Simulation summary

At the r2SCAN level, a native O interstitial adjacent to Al substituting for Ga (O<sub>i</sub>–Al<sub>Ga</sub>) in InGaZnO<sub>4</sub> (P2/m) (Ga and Zn ordered in rows, charge -2, atom: Ga with 5 O at 1.87 to 1.97 Å, 1.9 Å from the defect) shows a ground-state q<sub>Bader</sub>(Ga) of 1.92 e and a Δq<sub>Bader</sub>(Ga) relative to the pristine bulk of -0.01 e.